Calculated properties

Formula	Case	Method	Remark	Result
amorphous indium gallium zinc oxide with an atomic ratio of In:Ga:Zn = 2:3:1	O atom (bonded to 2 In, 1 Ga and 1 Zn; 2.90 Å from the defect) at an O vacancy holding one H (charge +1; as H on metal; the missing O was bonded to 2 In and 2 Ga; nearest metals In at 2.1 Å, Ga at 2.2 Å, Ga at 2.4 Å, In at 2.5 Å and Zn at 2.9 Å)	LAK on r²SCAN geometries	such values missed their lab check; a learned potential made the glass	electric quadrupole coupling constant C_Q of the O-17 nucleus 5.52 MHz
amorphous indium zinc oxide with an atomic In:Zn ratio of 1:2	O atom (bonded to 2 In and 2 Zn at 2.00 to 2.17 Å), quenched structure 4, no defects	LAK on r²SCAN geometries	such values missed their lab check; a learned potential made the glass	electric quadrupole coupling constant C_Q of the O-17 nucleus -3.75 MHz
amorphous indium gallium zinc oxide with an atomic ratio of In:Ga:Zn = 1:4:1	O atom (bonded to 1 In, 1 Ga and 2 Zn; 3.93 Å from the defect) at interstitial H (charge -1; as H on metal; nearest metals Ga at 1.6 Å, Ga at 1.8 Å, Zn at 2.8 Å, Ga at 3.1 Å and In at 3.2 Å)	r2SCAN	such values missed their lab check; a learned potential made the glass; usually not the lowest form at this charge	electric quadrupole coupling constant C_Q of the O-17 nucleus 3.34 MHz; quadrupolar asymmetry parameter η_Q 0.59
amorphous indium gallium zinc oxide with an atomic ratio of In:Ga:Zn = 4:1:1	O atom (bonded to 2 In and 1 Ga; 3.21 Å from the defect) at an O vacancy (charge 0; the missing O was bonded to 4 In; nearest metals In at 2.0 Å, In at 2.1 Å, In at 2.5 Å, In at 2.7 Å and Ga at 3.4 Å)	LAK on r²SCAN geometries	such values missed their lab check; a learned potential made the glass	electric quadrupole coupling constant C_Q of the O-17 nucleus 4.73 MHz